Simulation summary

r2SCAN+rVV10 run on clean Si(100)-p(2×2) surface with asymmetric dimers, Cl atom (bonded to Si of the surface) of reacted SiHCl3 (split into Cl2HSi (on Si) and Cl (on Si)), surface coverage 0.85 nm⁻² (remark: other products may be lower) finished: bond length Cl-Si (to the surface) = 2.08 Å, height above the adsorbate-free surface's top heavy atom = 1.6 Å
r2SCAN+rVV10 run on dried amorphous SiO2, with strained, exposed Si and 1.4 free OH per nm², Cl atom (bonded to Si of the surface) of reacted Si(nPr)Cl3 (split into C3H7Cl2Si (on O) and Cl (on Si)), coverage 0.69 per nm² (remark: one small patch, and a learned potential made the glass; the surface is metastable, as it has a lower form; other products may be lower) finished: bond length Cl-Si (to the surface) = 2.04 Å, height above the adsorbate-free surface's top heavy atom = 0.3 Å
r2SCAN+rVV10 run on Ir(111) surface with a 1/4 ML (2×2) oxygen overlayer in fcc hollow sites, Cl atom (bonded to Si, and to Ir of the surface) of intact adsorbed Si2Cl6, surface coverage 0.98 nm⁻² (remark: at best metastable, as a reacted form is lower) finished: bond length Cl-Si = 2.09 Å, bond length Cl-Ir (to the surface) = 2.71 Å, height above the adsorbate-free surface's top heavy atom = 1.5 Å